According to PBE+D3(BJ), the (10-10) surface of lonsdaleite (C) (P63/mmc) (8.7 Å film, hydrogen-capped) has an ionization potential of 3.05 eV.

At the PBEsol level, a sheet of Hf4S4TeSe3 shows an ionization potential of 5.30 eV.

At the HSE06 level, the (010) surface of HfZrO4 (P21/m) (5.4 Å film) shows an ionization potential of 6.79 eV.

At the LDA level, the (110) surface of chalcopyrite AgGaS2 (I-42d) (4.0 Å film) shows an ionization potential of 6.49 eV.